Within DFT-r2SCAN, ordered Ge0.9Si0.1 (No. 8) is found to have a length of lattice vector a of 13.24 Å, a cell length b of 3.994 Å and a lattice constant c of 9.781 Å.
Within DFT-HSE06, a neutral P antisite on the As site (P_As) (site 3 of 4) in Ga5InP2As4 (No. 25) (24-site supercell, all Δμ = 0 relative to the elemental phases) (remark: doubtful: it includes the strain energy of another functional's geometry) is found to have an E_form of -0.1 eV.
a (100)-oriented Cu7Ag surface (No. 139) (7.3 Å thin film) was studied in DFT-PBEsol, where its γ_surf equals 1.7 J/m².
Within CHGNet 0.3.0+D3(BJ) (machine-learned potential), ZnLiCl3 (No. 36) is found to have a volume per atom of 22 A^3/atom.
Within DFT (LDA), Bi2Sb2Te3 (No. 166) (remark: doubtful: it includes the strain energy of another functional's geometry) is found to have a heat of formation of -0.1 eV per atom.
Within DFT-HSE06, a film with its surfaces parallel to the (001) planes of CoTi2 (t_film ≈ 10 Å, surface ∥ parent {100}_cubic, outermost Ti → Nb) is found to have a mean density of states in a window of roughly ±0.2 eV centred on EF of 0.515 states/eV per atom, a spin polarisation of the electronic states near the Fermi level of -32.44 % and a maximum spin magnetic moment on a single atom of 1.795 μB.
Within DFT-HSE06, a neutral Ru vacancy (Vac_Ru) (14-fold site) in Ru3VSi2 (No. 123) (24 atoms/cell) is found to have a mean density of states in a window of roughly ±0.4 eV centred on EF of 0.269 states/eV per atom, a spin polarisation of the electronic states near the Fermi level of 23.15 %, a net μ_spin per cell of 3.699 μB and a maximum spin magnetic moment on a single atom of 1.112 μB.
Mg2TiCuZn2CdSi2 (Amm2) was studied in PET-MAD-S 1.6 (machine-learned potential), where its polycrystalline shear wave velocity equals 2.875 km/s and its Debye temperature (elastic) equals 376.4 K.
A sheet of ScSCl (Pmmn) (2 layers) was studied in r²SCAN+D3(BJ), where its E_vac − E_VBM equals 7.0 eV.
Within DFT-PBEsol, Pd4WV (No. 123) is found to have a mean density of states in a window of roughly ±0.2 eV centred on EF of 0.852 states/eV per atom.
a (110)-oriented Al2MnCr surface (No. 99) (6.1 Å thin film) was studied in r²SCAN+rVV10, where its work function equals 4.7 eV.
a (101)-oriented GaPd2Y2 surface (No. 127) (11.5 Å thin film) was studied in r²SCAN+D3(BJ)-ATM, where its mean density of states in a window of roughly ±0.2 eV centred on EF equals 0.585 states/eV per atom.
Within DFT-HSE06, Ga2ZnCuLa (No. 119) is found to have a mean density of states in a window of roughly ±0.2 eV centred on EF of 0.316 states/eV per atom.
Rh2Co3 (R-3m) was studied in DFT-PBEsol, where its heat of formation equals 0.1 eV per atom.
Within DFT-r2SCAN, a Cu atom occupying a Pd lattice site (Cu_Pd) in Pd2Ta (No. 71) (1 out of 18) is found to have a length of lattice vector a of 2.864 Å, a cell length b of 3.847 Å, a lattice constant c of 8.406 Å, a mean dopant-site bond length (CN = 12) of 2.775 Å and a volumetric strain based on volume per atom of -0.616 %.
Within DFT-r2SCAN, Ga8N7P (No. 8) is found to have a length of lattice vector a of 10.67 Å, a cell length b of 6.526 Å and a lattice constant c of 7.776 Å.
Within DFT-PBEsol, a neutral Rh vacancy (next to 10 Mg) in Mg9LaRh3 (P-1) (26-atom cell) is found to have a mean density of states in a window of roughly ±0.4 eV centred on EF of 0.634 states/eV per atom.
NiCoMn6P8 (No. 8) was studied in MACE-MPA-0 (machine-learned potential), where its volume per atom equals 11 A^3/atom.
Within TM, a (110)-oriented In2Rh3Mg surface (No. 123) (9.0 Å thin film) is found to have a mean density of states in a window of roughly ±0.2 eV centred on EF of 0.598 states/eV per atom.
Within r²SCAN+SOC, the (001) surface of RbMnO4 (Pnma) (3.8 Å film) (remark: doubtful: it includes the strain energy of another functional's geometry) is found to have a γ_surf of 0.1 J/m².
Within DFT-PBEsol, WMn2Ba3O9 (No. 164) is found to have a maximum spin magnetic moment on a single atom of 3.369 μB.
Within DFT-PBEsol, a (100)-oriented AgPd8 surface (No. 139) (8.3 Å thin film) is found to have a work function of 4.8 eV.
a (010)-oriented FrSeO2F surface (No. 11) (9.9 Å thin film) was studied in DFT-r2SCAN, where its γ_surf equals 0.2 J/m².
Within r²SCAN+D3(BJ)-ATM, a Sb atom occupying a S lattice site (Sb_S) (site 1 of 4) in Zn3Hg3S4Se2 (No. 25) (1 out of 8) (remark: doubtful: the moment doesn't fit the electron count, so bands are partly filled on this k-mesh) is found to have a net μ_spin per cell of 0.501 μB and a maximum spin magnetic moment on a single atom of 0.117 μB.
NiCo2Ru (No. 123) was studied in N12, where its mean density of states in a window of roughly ±0.4 eV centred on EF equals 1.471 states/eV per atom, its spin polarisation of the electronic states near the Fermi level equals -9.27 % and its maximum spin magnetic moment on a single atom equals 1.373 μB.
Within DFT-HSE06, Pb substituting for Bi in BaPd4Bi2 (P42/mnm) (1 in 8) is found to have a mean density of states in a window of roughly ±0.4 eV centred on EF of 0.419 states/eV per atom.
Within DFT-PBEsol, Al5CuCo4 (No. 123) is found to have a mean density of states in a window of roughly ±0.2 eV centred on EF of 0.420 states/eV per atom, a polycrystalline shear modulus in the Voigt-Reuss-Hill approximation of 111.5 GPa, an aggregate Young's modulus Y (VRH) of 276.8 GPa, a C11 of 296.0 GPa, a C12 of 120.3 GPa and a C13 of 128.1 GPa.
a (110)-oriented CuRh4Zr5 surface (No. 123) (7.0 Å thin film) was studied in HISS, where its computed band gap Eg equals 0.0 eV.
Within DFT (LDA), a Si atom occupying a Sn lattice site (Si_Sn) in ordered MgSn0.5Ge0.5N2 (No. 31) (1 out of 4) (remark: doubtful: it includes the strain energy of another functional's geometry) is found to have a substitutional energy of -2.8 eV.
Within DFT-r2SCAN, a Cu atom occupying an Al lattice site (Cu_Al) in AlTa4C3 MAX phase (16.7% Cu substitution) is found to have a length of lattice vector a of 3.121 Å, a lattice constant c of 24.14 Å, a mean dopant-site bond length (CN = 12) of 2.982 Å and a volumetric strain based on volume per atom of -0.385 %.
MnScGe (No. 139) was studied in DFT-r2SCAN, where its mean density of states in a window of roughly ±0.4 eV centred on EF equals 0.733 states/eV per atom, its spin polarisation of the electronic states near the Fermi level equals -24.42 % and its maximum spin magnetic moment on a single atom equals 3.909 μB.
A Zr atom occupying a Hf lattice site (Zr_Hf) (14-fold site) in NiHf4Ge4 (No. 12) (1 out of 12) was studied in r²SCAN+rVV10+SOC (remark: doubtful: it includes the strain energy of another functional's geometry), where its substitutional energy equals -0.3 eV.